{"compound": "monoclinic SnCrZnF6", "space_group": "Cc", "method": "r2SCAN+U", "hole effective mass at 29° from the normal to the bc plane [m_e]": 22, "hole effective mass m_h* at 2° to the [10−1] axis [m_e]": 39}
{"compound": "monoclinic C13H16FNO", "space_group": "P21", "method": "r2SCAN+rVV10", "average partial charge on carbon by Bader partitioning [e]": 0.19, "average partial charge on hydrogen by Bader partitioning [e]": 0.05, "average partial charge on oxygen by Bader partitioning [e]": -1.25, "average partial charge on nitrogen by Bader partitioning [e]": -1.30, "average partial charge on fluorine by Bader partitioning [e]": -0.69}